First-principles data

## monoclinic HfO2, space group P21/c, with Sr on 3.12% and Nb on 6.25% of cation sites, zero stress, one Hf29Nb2SrO64 special quasirandom structure (SQS)
r2SCAN+rVV10 results
mean Bader net atomic charge on niobium: 2.88 e
mean Bader net atomic charge on hafnium: 2.72 e
mean Bader net atomic charge on strontium: 1.58 e
mean Bader net atomic charge on oxygen: -1.35 e